## MgCu2 (P63/mmc)
r2SCAN results
E_form: -0.12 eV atom⁻¹
measured: MgCu2 (MgCu2 type (C15), Fd-3m): formation enthalpy -33.9 kJ/mol (298 K)